Simulation summary

According to r2SCAN+rVV10, Ba3Sb2Se7 (C2/c) has a mean Bader basin volume (Ba) of 27.1 Å³, a mean Bader basin volume (Sb) of 29.3 Å³ and a mean Bader basin volume (Se) of 34.8 Å³.

According to r2SCAN+U, RbNpSbO6 (#74) has a mean Bader basin volume (Rb) of 30.6 Å³, a mean Bader basin volume (Np) of 14.0 Å³, a mean Bader basin volume (Sb) of 8.9 Å³ and a mean Bader basin volume (O) of 16.1 Å³.

According to r2SCAN+rVV10, strontium selenogallate (SrGa2Se4) (#66) has a mean Bader basin volume (Sr) of 20.0 Å³, a mean Bader basin volume (Ga) of 13.7 Å³ and a mean Bader basin volume (Se) of 34.0 Å³.

At the r2SCAN level, Zn2PN3 (Cmc21) shows a mean Bader basin volume (Zn) of 10.1 Å³, a mean Bader basin volume (P) of 3.6 Å³ and a mean Bader basin volume (N) of 13.0 Å³.